Simulation summary

- the reaction SiH2N(CH3)2* → SiHN(CH3)2* + H* on Si-terminated tetragonal WSi2(112): harmonic transition-state theory on rev-vdW-DF2 (remark: this method missed its lab check on barriers; the surface itself rearranges) log10 of the reverse rate constant in s⁻¹ at 300 °C, per site at unit coverages 8.0
- amorphous indium-gallium oxide (1:5 In:Ga), O vacancy (charge +1; the missing O was bonded to 3 Ga; nearest metals Ga at 1.5 Å, Ga at 2.4 Å, Ga at 2.7 Å, Ga at 2.8 Å and Ga at 3.1 Å): LAK on r2SCAN geometries (remark: not checked against measurements; a learned potential made the glass; it may ionize in a larger cell; this form is never the stable one in HSE06) square root of the second central moment of the full EPR spectrum due to In, Ga and H hyperfine interactions 150.5 mT, square root of the second central moment of the full EPR spectrum due to In, Ga and H hyperfine interactions without the nucleus contributing most 35.4 mT, normalized participation ratio of the spin density (~180-atom cell) 0.029
- clean rutile SnO2(110) surface, reaction Sn* + Htfac(g) → Sn(tfac)* + H* (on O) (tfac = trifluoroacetylacetonate) at a top Sn atom (originally bonded to 5 O), surface unit cell of 1.29 nm²: rev-vdW-DF2//r2SCAN+rVV10 (remark: not checked against measurements; sensitive to the slab's thickness) reaction energy for uptake of the ligand -2.48 eV
- SiH3Cl(ads) → SiH3(ads) + Cl(ads) on Si-terminated NiSi2(111): RPBE//rev-vdW-DF2 transition-state energy relative to the gas-phase reactant 0.91 eV